Zr2NbCN2 [I4mm] | DFT (PBEsol) | density of states within about 0.2 eV of the Fermi level 0.303 states/eV per atom | shear modulus (Hill average) 171.3 GPa | Young's modulus (Hill average) 425.3 GPa | elastic constant C11 484.6 GPa | elastic constant C12 237.1 GPa | elastic constant C13 106.6 GPa
InBN2 [P-4m2], under biaxial strain of -1% in the (110) plane | SevenNet-0 (machine-learned potential) | energy relative to the unstrained cell 1.616 meV/atom | mean in-plane stress, positive in tension -2.525 GPa